First-principles data

## orthorhombic C11H10Cl2N4OZn in Fdd2
r²SCAN+rVV10 results
mean electron effective mass: 12.00 electron masses

## RbYbBr3 in Pnma
r²SCAN+rVV10 results
mean electron effective mass: 0.33 electron masses

## CuMgCl4 in P21/c
r²SCAN+rVV10 results
mean electron effective mass: 24.00 electron masses

## monoclinic Cs3Tb2TmS6 in C2/m
r²SCAN+rVV10 results
mean electron effective mass: 0.47 electron masses

## ZrW2O8 in P213
r2SCAN meta-GGA results
mean electron effective mass: 3.20 electron masses

## orthorhombic Ca3SnH2 in Cmcm
r2SCAN meta-GGA results
mean electron effective mass: 0.31 electron masses

## monoclinic CrP2O7 in P21/c
r²SCAN+U results
mean electron effective mass: 1.80 electron masses

## rhombohedral MnPaBr6 in R-3
r²SCAN+U+rVV10 results
mean electron effective mass: 5.90 electron masses

## tetragonal RbLiPa2S5 in I4/mcm
r2SCAN meta-GGA results
mean electron effective mass: 8.00 electron masses

## tetragonal Mn2HfSe4 in P4122
r2SCAN meta-GGA results
mean electron effective mass: 0.38 electron masses

## monoclinic Na2CeUTe4 in P2/m
r²SCAN+rVV10 results
mean electron effective mass: 3.50 electron masses

## trigonal SrFeRhO6 in P312
r²SCAN+U results
mean electron effective mass: 13.00 electron masses

## rhombohedral potassium cyanide (KCN) in R3m
r2SCAN meta-GGA results
mean electron effective mass: 1.00 electron masses

## KPaVO4 in Imma
r²SCAN+U results
mean electron effective mass: 12.00 electron masses

## Rb2NbSe3 in P-1
r²SCAN+rVV10 results
mean electron effective mass: 2.50 electron masses

## rhombohedral ScIn2AlO6 in R3
r2SCAN meta-GGA results
mean electron effective mass: 0.36 electron masses

## orthorhombic Am3CmV4O16 in C222
r2SCAN meta-GGA results
mean electron effective mass: 31.00 electron masses

## triclinic C19H13Cl2NO2S in P-1
r²SCAN+rVV10 results
mean electron effective mass: 8.10 electron masses

## monoclinic NaSrGaP2 in C2/m
r²SCAN+rVV10 results
mean electron effective mass: 0.19 electron masses

## orthorhombic La3BO3N2 in Pnma
r2SCAN meta-GGA results
mean electron effective mass: 0.66 electron masses

## monoclinic CaCrO(PO4) in C2/c
r²SCAN+U results
mean electron effective mass: 25.00 electron masses

## monoclinic CaGa2Br8 in C2/m
r²SCAN+rVV10 results
mean electron effective mass: 0.53 electron masses

## orthorhombic CuMgF5 in Immm
r2SCAN meta-GGA results
mean electron effective mass: 2.80 electron masses

## trigonal MgInAlF6 in P312
r2SCAN meta-GGA results
mean electron effective mass: 0.91 electron masses